Computed values

compound & space group & system & theory & result & observed \\
\hline
trigonal diindium selenide (10$\bar{1}$0) surface & P$\bar{3}$m1 & - & r2SCAN+rVV10 & surface energy γ 0.4 J/m² & - \\
La2ZnPdO6 & P21/c & (10-1) surface & r²SCAN & surface energy γ 1.4 J/m² & - \\
orthorhombic Y$_{6}$Ir$_{5}$ & Immm & - & r2SCAN+rVV10 & density ρ 10.60 g/cm3; signed distance to the hull of all other phases (positive above) 11 meV atom⁻¹; E$_{coh}$ 6.64 eV atom⁻¹; DOS at E$_{F}$ 0.409 per eV per atom & - \\
beta-Mg3As2 & P-3m1 & - & r²SCAN & ΔH$_{f}$ -0.8 eV atom⁻¹ & Mg3As2 (cubic, Ia-3): formation enthalpy -421 kJ/mol \\